Simulation summary

free-standing rutile (P42/mnm) TiO₂(101) slab with 6 cation layers, 2×1 cell, with 1 × (O replaced by 2 F) on each face per 50 Å² cell by r2SCAN+rVV10 (remark: not checked against measurements) → surface stress component parallel to the 9.17 Å lattice vector (positive = tensile) -0.02 N/m, surface stress perpendicular to the 9.17 Å cell edge (tensile positive) 0.18 N/m, surface shear stress magnitude along the 9.17 Å cell vector 0.03 N/m